Computed values

Crystal, Method, Remark, ε(0)
amorphous B57N38H5 at 3.420 g/cm³, r2SCAN meta-GGA, a learned potential made the glass, 10.2
amorphous Si87B13 oxide, r2SCAN meta-GGA, a learned potential made the glass, 3.68
amorphous Si80B20 oxide, r2SCAN meta-GGA, a learned potential made the glass, 3.72
amorphous Si67B17Al16 oxide, r2SCAN meta-GGA, a learned potential made the glass, 4.08
amorphous Si35C30H35 (2.378 g/cc), r2SCAN meta-GGA, a learned potential made the glass, 8.67
amorphous Ge20Sb5Se46Te29, r2SCAN meta-GGA, a learned potential made the glass, 14.2
amorphous 78.8SiO2-16.4B2O3-4.8Al2O3 (mol%), r2SCAN meta-GGA, a learned potential made the glass, 3.76
amorphous Al50Si50 oxynitride with 7% N, r2SCAN meta-GGA, a learned potential made the glass, 6.24
amorphous 73.4SiO2-15.2Al2O3-11.4B2O3 (mol%), r2SCAN meta-GGA, a learned potential made the glass, 4.23
amorphous As23Se77, r2SCAN meta-GGA, a learned potential made the glass, 8.90
amorphous Hf0.6Y0.34Si0.06O0.732N0.732, r2SCAN meta-GGA, a learned potential made the glass, 22.3
amorphous Ge30Te40Se30, r2SCAN meta-GGA, a learned potential made the glass, 16.3
amorphous 83SiO2-17K2O (mol%), r2SCAN meta-GGA, a learned potential made the glass, 5.72
amorphous 90.7HfO2-6.6Lu2O3-2.7La2O3 (mol%), r2SCAN meta-GGA, a learned potential made the glass, 18.9
amorphous 41.7TiO2-39.3SiO2-19Nb2O5 (mol%), r2SCAN meta-GGA, a learned potential made the glass, 12.0
amorphous Ge13Se56S31, r2SCAN meta-GGA, a learned potential made the glass, 6.62
amorphous Si31Al25Y24B20 oxide, r2SCAN meta-GGA, a learned potential made the glass, 7.81
amorphous Si62N18C14O6 (2.230 g/cc), r2SCAN meta-GGA, a learned potential made the glass, 13.9
amorphous 68.4HfO2-16.4La2O3-15.1Nb2O5 (mol%), r2SCAN meta-GGA, a learned potential made the glass, 22.0
amorphous 58.7Ta2O5-41.3SiO2 (mol%), r2SCAN meta-GGA, a learned potential made the glass, 11.8
amorphous B0.5Si0.5O0.893N0.571, r2SCAN meta-GGA, a learned potential made the glass, 4.53
amorphous 35.1Ga2O3-37.8SiO2-27GeO2 (mol%), r2SCAN meta-GGA, a learned potential made the glass, 8.08
amorphous 68.2SiO2-17.6Al2O3-14.1ZrO2 (mol%), r2SCAN meta-GGA, a learned potential made the glass, 5.78
amorphous Ge25Se50Te25, r2SCAN meta-GGA, a learned potential made the glass, 12.0
amorphous Zn67Mg25Ge8 oxide, r2SCAN meta-GGA, a learned potential made the glass, 11.5
amorphous Si0.74B0.26O0.955N0.61, r2SCAN meta-GGA, a learned potential made the glass, 5.34
amorphous Si0.88B0.12O1.293N0.431, r2SCAN meta-GGA, a learned potential made the glass, 4.70
amorphous N50Si40C10 at 3.084 g/cm³, r2SCAN meta-GGA, a learned potential made the glass, 9.51
amorphous 34.2Al2O3-33.6HfO2-32.2ZrO2 (mol%), r2SCAN meta-GGA, a learned potential made the glass, 15.6
amorphous 54.8B2O3-41.3SiO2-4P2O5 (mol%), r2SCAN meta-GGA, a learned potential made the glass, 3.71
amorphous Si20Ge10Te40S30, r2SCAN meta-GGA, a learned potential made the glass, 11.3
amorphous Ti67W24Si9 oxide, r2SCAN meta-GGA, a learned potential made the glass, 19.8